When substitutional In on the Si site at the Si-core 90° Shockley partial in the basal plane of silicon carbide (SiC) (space group No. 186) (4H polytype, Burgers vector 1/3⟨1-100⟩, line along ⟨11-20⟩, glide plane (0001), core structure: glide set, with the double-period reconstruction, one defect per 12.3 Å of line) is calculated with DFT (r2SCAN), the nearest-neighbor distance of In at the dislocation core, charge state -1 is 2.16 angstrom, the net atomic charge of In at the dislocation core from Löwdin population analysis, charge state -1 is 0.69 e, the distance r from the core center, most stable site, charge state -1 is 2.0 angstrom and the excess Voronoi volume of its most stable site in the clean dislocation core, for charge state -1 is 8.1 %.